DFT results

We ran r2SCAN on K<sub>2</sub>Na(O<sub>2</sub>)<sub>4</sub> (P-1) and found that its atomic volume is 15 Å³/atom.

When Ti<sub>3</sub>CoAl<sub>2</sub>C (Fd-3m) is calculated with r2SCAN, the atomic volume is 13 Å³/atom.

When Hf<sub>2</sub>Pd<sub>9</sub>Ag (P4/mmm) is calculated with r2SCAN, the atomic volume is 16 Å³/atom.

We ran r2SCAN on LaRu<sub>2</sub>P (Cmcm) and found that its atomic volume is 18 Å³/atom.